First-principles data

formula  case  theory  remark  thermochemical threshold energy at 0 K [eV]
gas-phase dissociative ionization e⁻ + W(CO)4(NMe3) → W(CO)3(NMe3) + CO⁺ + 2 e⁻  -  r²SCAN-D4//ωB97X-D3(BJ)  not checked against measurements  15.84
gas-phase ion-pair formation e⁻ + AsH2(hmds) → AsH2⁻ + hmds⁺ (rearranged) + e⁻  hmds: bis(trimethylsilyl)amido  PBE0-D3(BJ)//ωB97X-D3(BJ)  not checked against measurements  7.29
gas-phase dissociative electron attachment e⁻ + MnEt(CO)4 → Mn(CO)4⁻ + C2H5  -  B2GP-PLYP-D3(BJ)//ωB97X-D3(BJ)  not checked against measurements  -0.32
the gas-phase ion-pair formation e⁻ + Hf(NMe2)3(O2CH) → Hf(NMe2)2(O2CH)⁺ + NMe2⁻ + e⁻  -  PBE0-D3(BJ)//ωB97X-D3(BJ)  not checked against measurements  8.70
gas-phase ion-pair formation e⁻ + CoCp(CO)(py) → Co(CO)(py)⁺ + Cp⁻ + e⁻  py: pyridine  B2GP-PLYP-D3(BJ)//ωB97X-D3(BJ)  not checked against measurements; the double hybrid and the other functionals disagree; a ground state's spin is unsure; spin-contaminated  5.80
gas-phase dissociative ionization e⁻ + B(OEt)3 → B(OEt)2⁺ + OEt + 2 e⁻  -  CCSD(T)//ωB97X-D3(BJ)  not checked against measurements; a structure keeps a stray imaginary mode  11.58
gas-phase ion-pair formation e⁻ + Bi(NMe2)3 → Bi(NMe2)2⁻ + NMe2⁺ (rearranged) + e⁻  -  CCSD(T)//ωB97X-D3(BJ)  not checked against measurements  6.39
gas-phase dissociative ionization e⁻ + YCl2(OSiMe3) → YCl(OSiMe3) + Cl⁺ + 2 e⁻  -  r²SCAN-D4//ωB97X-D3(BJ)  not checked against measurements  18.31
gas-phase ion-pair formation e⁻ + ZrCl3(hmds) → ZrCl2(hmds)⁺ (rearranged) + Cl⁻ + e⁻  hmds: bis(trimethylsilyl)amido  ωB97M-V//ωB97X-D3(BJ)  not checked against measurements  7.02
the gas-phase dissociative electron attachment e⁻ + Pd(OH)(dmap) → Pd(OH) + dmap⁻  dmap: 1-dimethylamino-2-propoxo  r²SCAN-D4//ωB97X-D3(BJ)  not checked against measurements  1.59
gas-phase ion-pair formation e⁻ + Te(OH)(OtBu) → Te(OH)⁻ + OtBu⁺ (rearranged) + e⁻  -  CCSD(T)//ωB97X-D3(BJ)  not checked against measurements  6.68
gas-phase dissociative electron attachment e⁻ + Hnacnac → CH3NC(CH3)CHCCH3⁻ + NHMe  parent molecule: N,N'-dimethyl-2,4-pentanediimine (enamine)  CCSD(T)//ωB97X-D3(BJ)  not checked against measurements  3.13
gas-phase dissociative ionization e⁻ + Si(NMe2)(OMe)3 → Si(OMe)3 + NMe2⁺ (rearranged) + 2 e⁻  -  B2GP-PLYP-D3(BJ)//ωB97X-D3(BJ)  not checked against measurements  10.09
gas-phase dissociative ionization e⁻ + YCl2(NMe2) → YCl(NMe2)⁺ + Cl + 2 e⁻  -  B2GP-PLYP-D3(BJ)//ωB97X-D3(BJ)  not checked against measurements  11.15
gas-phase dissociative ionization e⁻ + PtCl2(PMe3) → PtCl(PMe3)⁺ + Cl + 2 e⁻  -  B2GP-PLYP-D3(BJ)//ωB97X-D3(BJ)  not checked against measurements  10.96
the gas-phase dissociative ionization e⁻ + SbCl2(NEt2) → SbCl2 + NEt2⁺ (rearranged) + 2 e⁻  -  ωB97M-V//ωB97X-D3(BJ)  not checked against measurements  7.45
gas-phase ion-pair formation e⁻ + HfH(NMe2)2 → HfH(NMe2)⁻ + NMe2⁺ (rearranged) + e⁻  -  ωB97M-V//ωB97X-D3(BJ)  not checked against measurements  9.55
gas-phase dissociative electron attachment e⁻ + InH(NMe3) → In(NMe3)⁻ (as loosely held pieces) + H  -  PBE0-D3(BJ)//ωB97X-D3(BJ)  not checked against measurements  2.36
the gas-phase dissociative ionization e⁻ + Co(NH2)(iPr-amd) → Co(NH2) + iPr-amd⁺ (rearranged) + 2 e⁻  iPr-amd: N,N'-diisopropylacetamidinato  r²SCAN-D4//ωB97X-D3(BJ)  not checked against measurements  9.57
gas-phase dissociative electron attachment e⁻ + BBr3(NHMe2) → BBr3⁻ + HNMe2  -  ωB97M-V//ωB97X-D3(BJ)  not checked against measurements  0.69
gas-phase dissociative ionization e⁻ + MgCp(SiH3) → MgCp⁺ + SiH3 + 2 e⁻  -  r²SCAN-D4//ωB97X-D3(BJ)  not checked against measurements  9.05
the gas-phase ion-pair formation e⁻ + Sc(NHMe)3 → Sc(NHMe)2⁺ + NHMe⁻ + e⁻  -  ωB97M-V//ωB97X-D3(BJ)  not checked against measurements  9.07
gas-phase dissociative ionization e⁻ + NbCl5(NCMe) → NbCl4(NCMe)⁺ + Cl + 2 e⁻  NCMe: acetonitrile  B2GP-PLYP-D3(BJ)//ωB97X-D3(BJ)  not checked against measurements  9.91
the gas-phase ion-pair formation e⁻ + Te(NH2)(NEt2) → Te(NEt2)⁺ + NH2⁻ + e⁻  -  r²SCAN-D4//ωB97X-D3(BJ)  not checked against measurements; a ground state's spin is unsure  8.66
the gas-phase dissociative electron attachment e⁻ + SbH2(OtBu) → SbH(OtBu) + H⁻  -  PBE0-D3(BJ)//ωB97X-D3(BJ)  not checked against measurements  2.02
gas-phase dissociative ionization e⁻ + Mo(CO)5(py) → Mo(CO)4(py) + CO⁺ + 2 e⁻  py: pyridine  r²SCAN-D4//ωB97X-D3(BJ)  not checked against measurements  15.50
gas-phase dissociative ionization e⁻ + SH(NMe2) → SH + NMe2⁺ (rearranged) + 2 e⁻  -  B2GP-PLYP-D3(BJ)//ωB97X-D3(BJ)  not checked against measurements  8.18
MoO₂Cl₂⁻ formation by DEA to MoO₂Cl₂·THF with loss of THF in the gas phase  thf: tetrahydrofuran  PBE0-D3(BJ)//ωB97X-D3(BJ)  not checked against measurements  -2.08
gas-phase dissociative electron attachment e⁻ + TaCl4(hfac) → TaCl4⁻ + hfac  hfac: hexafluoroacetylacetonato  PBE0-D3(BJ)//ωB97X-D3(BJ)  not checked against measurements; a ground state's spin is unsure  2.37
gas-phase ion-pair formation e⁻ + Y(NH2)(OEt)2 → Y(NH2)(OEt)⁺ + OEt⁻ + e⁻  -  r²SCAN-D4//ωB97X-D3(BJ)  not checked against measurements  8.42
gas-phase dissociative electron attachment e⁻ + TeCl(OSiMe3) → Te(OSiMe3)⁻ + Cl  -  B2GP-PLYP-D3(BJ)//ωB97X-D3(BJ)  not checked against measurements  0.69
gas-phase dissociative ionization e⁻ + ScCl2(NEt2) → ScCl2 + NEt2⁺ (rearranged) + 2 e⁻  -  PBE0-D3(BJ)//ωB97X-D3(BJ)  not checked against measurements  9.05